At the r2SCAN0 level, Al_{Ga} in chalcopyrite AgGaSe2 (space group I-42d) (1 of 10 replaced) shows a computed widest band gap in the vicinity of the Fermi level of 2.542 eV and a computed energy separation between the highest filled and lowest empty states of 2.542 eV. Experimentally, undoped AgGaSe2 (chalcopyrite, I-42d) has a band gap of 1.8 eV (298 K, direct).